Simulation summary

| compound | symmetry | case | functional | remark | result |
|---|---|---|---|---|---|
| HfZrO4 | Cmmm | Fe on Hf's site | hybrid DFT (HSE06) | less sure for a partly filled d or f shell; a charge may not be stable; the carriers may be the host's own; the host's gap may be too narrow; this method missed its lab check | E(2+/+) - E_VBM 0.43 eV; E_CBM - E(2+/+) 4.89 eV |
| molybdenum | Im-3m | freestanding (100) thin film (t = 3.94 nm), 25 monolayers | DFT (r2SCAN) | - | Fermi-level DOS per atom 0.588 states/(eV atom) |
| amorphous TiO2 with 4.1 OH per nm² | - | reaction O-H* + MoO2Cl2 → O-MoO2Cl* + HCl, 1.46 nm² cell | rev-vdW-DF2//r2SCAN+rVV10 | not checked against measurements; one patch of a glass that a learned potential made | reaction energy from the separated reactants to the adsorbed products -0.84 eV; reaction energy from the separated reactants to the separated products -0.46 eV; gaseous product desorption energy 0.38 eV |
| (Zn, Si) co-doped layered hexagonal GaN with 16.7% Zn and 16.7% Si on the cation sites, layers held flat | - | unstressed, disorder represented by a single Ga32Zn8Si8N48 quasirandom cell | HSE06 on r2SCAN+rVV10 geometries | not checked against measurements | VBM relative to wurtzite, aligned at the anions 0.06 eV; ΔCBM vs. wurtzite, anion alignment -0.08 eV |